DFT results

[DFT (LDA)] Y2Cu4SnGe3 in C222, Pt substituting for Cu (site 3 of 3), 1 in 12: density of states within about 0.4 eV of the Fermi energy = 0.325 states/eV per atom
[r2SCAN+D4] Ba3Si2As4 in C2/c (remark: doubtful: it includes the strain energy of another functional's geometry): formation energy from the elements = -0.99 eV/atom